Computed values

Calculations on Co₃In₂P₄ in I4/mmm with r2SCAN+rVV10 yield a formation energy from the elements of -0.09 eV per atom.

Calculations on Sc2WN4 in Pbam with r²SCAN yield a mean atomic volume of 11.1 Å³ per atom.